DFT results

Task: estimate the DFT-r2SCAN result for Rh on Ca's site in CaF2 in Fm-3m.
Answer: closest rhodium–fluorine distance, charge state -1 2.41 angstrom, rhodium displacement from the lattice site in the -1 charge state 0.00 angstrom, closest rhodium–fluorine distance, charge state -2 2.26 angstrom, rhodium displacement from the lattice site in the -2 charge state 1.24 angstrom, closest rhodium–fluorine distance, charge state -3 2.08 angstrom and rhodium displacement from the lattice site in the -3 charge state 1.31 angstrom